| Compound | Symmetry | Case | Functional | Remark | Result | lab value |
|---|---|---|---|---|---|---|
| ordered Ge0.5Si0.5O2 (100) surface | Pmn21 | 5.6 Å thick layer | HSE06@PBE | - | computed band gap 4.8 eV | - |
| LiAgTa2O6 | R3 | - | LDA | - | computed max. energy gap near EF 2.293 eV; computed gap between the highest occupied and lowest unoccupied levels 2.293 eV | - |
| ordered TiSi0.75Ge0.25 | Fmmm | - | r2SCAN | - | density of electronic states g(E) within roughly 0.4 eV on either side of the Fermi level 0.559 states/eV per atom | - |
| orthorhombic cadmium diphosphide | - | neutral lithium interstitial defect (Li_i), in the phosphorus-rich limit, using a cell of 24 atoms | PBE+D3(BJ) | doubtful: it includes the strain energy of another functional's geometry | defect formation energy 0.0 eV | - |
| ordered Ge0.25Si0.75 | R3m | - | PET-OMAD-S (machine-learned potential) | - | cell volume per atom 21 Å^3/atom | - |
| GeNbSiTi | Cm | manganese dopant on a titanium site (MnTi), 1 in every 8 substituted | r2SCAN | doubtful: it includes the strain energy of another functional's geometry | energy of substitution 1.1 eV | - |
| ordered PbS0.25Se0.25Te0.5 | Pmm2 | neutral antisite sulfur on the selenium sublattice (SSe), 32 atoms per supercell, pure elements as reference | PBEsol | - | defect formation energy 0.0 eV | - |
| CdSn5O6 | Pmm2 | N substituting for O (site 1 of 4), 1 in 12 | LDA | doubtful: it includes the strain energy of another functional's geometry | energy of substitution 3.5 eV | - |
| BCsNa2O3 (100) surface | Pmmn | 14.7 Å thick layer | PBE+D3(BJ) | doubtful: it includes the strain energy of another functional's geometry | surface energy 0.8 J/m2 | - |
| ORb (100) surface | Immm | 12.5 Å thick layer | r2SCAN | - | computed smallest direct gap 1.490 eV | - |
| PdNiSi2 | P21/m | (001) surface, 11.7 Å film | PBEsol | doubtful: the k-mesh, or the interpolation on it, may be too coarse | density of electronic states g(E) within roughly 0.2 eV on either side of the Fermi level 0.407 states/eV per atom | - |
| GeSi10Sn | Cm | neutral silicon vacancy (VSi) (site 2 of 6), 36-atom supercell | r2SCAN | - | mean outward relaxation of the nearest neighbours around the defect -0.210 Å; greatest distance moved by any host atom 0.677 Å | - |
| Bi2Te3 (bismuth(III) telluride) | R-3m | sheet, 2-layer | HSE06@PBE | - | E_vac − E_VBM 5.1 eV | Bi2Te3 (R-3m): ionisation energy = 5.3 eV (photoemission threshold) |
| WMo2 | Fmmm | (001) surface, 6.7 Å film | WC | - | density of electronic states g(E) within roughly 0.2 eV on either side of the Fermi level 0.940 states/eV per atom | - |
| PbSiAs2 | R3m | sheet, 3 layers | PBE+D3(BJ) | - | cleavage energy Ecl 0.3 J/m2 | - |
| O8P2ScY | I-4m2 | - | PBEsol | - | me* 3.03 m_0 | - |